Computed values

We ran DFT (r2SCAN) on monoclinic Li2Ba2CeS5 in C2/m and found that its field gradient Vzz (Li) is 0.097 ×10²¹ V/m², its field gradient's asymmetry (Li) is 0.61, its quadrupole coupling size (Li) is 0.093 MHz, its highest NQR line (Li) is 0.050 MHz, its field gradient Vzz (Ba) is 7.60 ×10²¹ V/m² and its field gradient's asymmetry (Ba) is 0.48.
We ran r²SCAN+rVV10 on C2H2F3NO in P212121 and found that its field gradient Vzz (O) is -14.9 ×10²¹ V/m², its field gradient's asymmetry (O) is 0.17, its quadrupole coupling size (O) is 9.20 MHz, its highest NQR line (O) is 2.75 MHz, its field gradient Vzz (N) is -8.16 ×10²¹ V/m² and its field gradient's asymmetry (N) is 0.50.
We ran r²SCAN+U on orthorhombic BaFeO3 in Cmcm and found that its field gradient Vzz (Ba) is 12.2 ×10²¹ V/m², its field gradient's asymmetry (Ba) is 0.35, its quadrupole coupling size (Ba) is 69.6 MHz, its highest NQR line (Ba) is 35.5 MHz, its field gradient Vzz (Fe) is 15.8 ×10²¹ V/m² and its field gradient's asymmetry (Fe) is 0.10.
We ran r²SCAN+U on Co3O2(BO3) ludwigite and found that its field gradient Vzz (B) is 2.59 ×10²¹ V/m², its field gradient's asymmetry (B) is 0.09, its quadrupole coupling size (B) is 2.55 MHz and its highest NQR line (B) is 1.28 MHz.